Computed values

Calculations on amorphous Si84Al10Mg6 oxide with r2SCAN+rVV10 (remark: a learned potential made the glass; this method failed its lab check; its conductivities tend to be low) yield an Allen-Feldman thermal conductivity at 600 K of 1.15 W m-1 K-1.